Formula, System, Theory, Remark, Result
SiO2/Si(001) interface, Si atom (bonded to 3 O at 1.62 to 1.65 Å and 1 C at 1.83 Å; bonded to the added C; 3.2 Å into the amorphous SiO2 from the interface) at a Si dangling bond (backed by three O) with added CH3 (charge 0; 2.8 Å into the amorphous SiO2 from the interface) in a stack, HSE06 ΔSCF, atoms' shifts narrowly missed their lab check; one small model of the interface; the frozen core made Si's shifts 12% too large in test molecules; includes this model's interface dipole, Si 2p core-level shift relative to the mean binding energy inside defect-free Si 3.02 eV
SiO2/4H-SiC(1-100), Si atom (bonded to 3 C at 1.87 to 1.99 Å; 1.9 Å from the defect's centre; 1.8 Å into the 4H-SiC from the interface) at a C vacancy (charge 0; 3.7 Å into the 4H-SiC from the interface) in a stack, HSE06 ΔSCF, atoms' shifts narrowly missed their lab check; one small model of the interface; the frozen core made Si's shifts 12% too large in test molecules, ΔBE(Si 2p) vs. the interior average of defect-free 4H-SiC -0.50 eV
orthorhombic Hf0.5Zr0.5O2(100) on amorphous SiO2, Si atom (bonded to 4 O at 1.58 to 1.69 Å; 2.7 Å from the defect's centre; 1.0 Å into the amorphous SiO2 from the interface) at an O vacancy with added H (charge +1; 0.4 Å into the orthorhombic Hf0.5Zr0.5O2 from the interface) in a stack, PBEsol ΔSCF on HSE06 geometries, atoms' shifts narrowly missed their lab check; one small model of the interface; the alloy is an ordered stand-in; includes a wider rearrangement of the stack; the frozen core made Si's shifts 12% too large in test molecules, "ΔBE(Si 2p) vs. the interior mean of defect-free amorphous SiO2 0.34 eV; Si 2p ΔBE (initial-state part, ref. mean BE inside a-SiO2 without the defect) 0.77 eV; core-hole screening part of the silicon 2p XPS peak shift from the mean position inside the defect-free amorphous SiO2 layer -0.43 eV"